Calculated properties

α-quartz SiO₂(0001) with a geminal silanol surface concentration of 9.7 × 10¹⁴ cm⁻², C atom (bonded to 3 H and Al; one of 2 alike) of intact adsorbed AlMe2(OiPr), areal coverage of 0.70 per square nanometer
functional: r2SCAN on r2SCAN+rVV10 geometries
Bader charge of C (ground state): -0.69 e
Bader charge of C (with the core hole, counting its charge): -1.37 e
adsorbate's gain of Bader electrons with the core hole (which overstates the charge transfer): 0.06